DFT results

1. Zr3Au3Cu2 in P-62m, Nb substituting for Zr, 1 in 9: rev-vdW-DF2 density of states within about 0.4 eV of the Fermi level 0.862 states/eV per atom
2. SrNbO₃(112̄0) surface in R3̄c, #167, 5.7 Å slab: DFT (PBEsol) work function 2.94 eV
3. La₂AgP₂O(110) surface in C2/m, #12, 12.1 Å slab: HISS+SOC calculated smallest direct gap 1.331 eV
4. KNa2Au3As2 in R-3m: DFT (PBEsol) formation energy -0.41 eV/atom
5. 2H-MoSe2 in P63/mmc: HISS calculated widest gap near the Fermi level 1.457 eV, calculated gap between filled and empty levels 1.457 eV; vs measured: band gap 1.1 eV (layer-type)
6. YIrBi(101̄0) surface in P6̄2m, #189, 19.7 Å slab: DFT (PBEsol) calculated band gap 0.00 eV
7. ordered MoSSe₀.₅Te₀.₅ in Pm, #6, two-dimensional structure, 2-layer slab: TASK calculated smallest direct gap 0.883 eV
8. TiTaNb₂Co₈ in P4̄m2, #115, neutral Ta on the Nb site, 24 atoms per supercell, pure elements as reference: DFT (PBEsol) formation energy -0.20 eV
9. CaPtGe in P2₁/c, #14: DFT (r2SCAN) density of states within about 0.4 eV of the Fermi level 0.250 states/eV per atom
10. NbCr₂Se₂S₄ in Cm, #8: hybrid DFT (HSE06) net magnetic moment 0.59 μB/atom
11. Mg₂CdTe₃(010) surface in Cc, #9, 6.8 Å slab: hybrid DFT (HSE06) mean distance to the nearest neighbour 2.750 Å, distance between the film's outermost nuclei 4.876 Å, shortest distance between two atoms 2.727 Å
12. Fr₂MgH₄ in I4/mmm, #139, neutral H monovacancy (5-fold site), 63 atoms per supercell: DFT (r2SCAN) mean outward shift of the defect site's first shell of neighbours 0.073 Å, largest shift of a host atom 0.073 Å
13. MoCoPt₁₄ in P4/mmm, #123, neutral Co on the Pt site (site 2 of 5), 32 atoms per supercell, pure elements as reference: r²SCAN+rVV10 (remark: doubtful: it includes the strain energy of another functional's geometry) formation energy 0.04 eV
14. ordered In₀.₅Al₀.₅Se(001) surface in C2/c, #15, 7.4 Å slab: DFT (PBEsol) surface energy 0.53 J/m2
15. Sr₂YS₃ in P3̄m1, #164: SevenNet-0 (machine-learned potential) lowest optical phonon at the zone centre (negative if imaginary) 84.17 cm⁻¹
16. SrPd₂In(101̄0) surface in P6₃/mmc, #194, 11.9 Å slab: MS1 (remark: doubtful: it includes the strain energy of another functional's geometry) surface energy 1.12 J/m2